DFT results

At the r2SCAN+rVV10 level, (cyclopentadienyl)tris(dimethylamido)hafnium adsorbed on a full inhibitor layer of methanethiol (bound by MeSH → CH3S* + ½ H2; 8.1 per nm²) on clean (110) surface of tungsten (1.48 nm² cell) (remark: not checked against measurements) shows an adsorption energy for molecular (undissociated) adsorption, negative if favourable of -0.75 eV.

At the r2SCAN+rVV10 level, bis(cyclopentadienyl)ruthenium adsorbed on a full inhibitor layer of butylphosphonic acid (bound by BuPO3H2 + OH* → PC4H10O3* + H2O; 3.4 per nm²) on amorphous SiO$_2$ surface bearing 4.1 OH groups per nm² (1.45 nm² cell) (remark: not checked against measurements; one patch of a glass that a learned potential made; the slab has a lower form) shows an adsorption energy for molecular (undissociated) adsorption, negative if favourable of -0.81 eV.

According to optB88-vdW//r2SCAN+rVV10, tricarbonyl(trimethylenemethane)ruthenium adsorbed on a full inhibitor layer of (dimethylamino)trimethylsilane (bound by SiMe3(NMe2) + H* → SiC3H9* + C2H7N; 2.0 per nm²), less one molecule per cell, on β-Si3N4(0001) with 6.0 OH and 6.0 NH per nm² (1.50 nm² cell) (remark: not checked against measurements; the slab has a lower form) has an adsorption energy for molecular (undissociated) adsorption, negative if favourable of -0.85 eV.

According to optB88-vdW//r2SCAN+rVV10, isopropoxodimethylaluminium adsorbed on a full inhibitor layer of (dimethylamino)trimethylsilane (bound by SiMe3(NMe2) → SiC5H14N* + ½ H2; 1.9 per nm²), less one molecule per cell, on clean (0001) surface of ruthenium (1.57 nm² cell) (remark: not checked against measurements) has an adsorption energy for molecular (undissociated) adsorption, negative if favourable of -2.06 eV.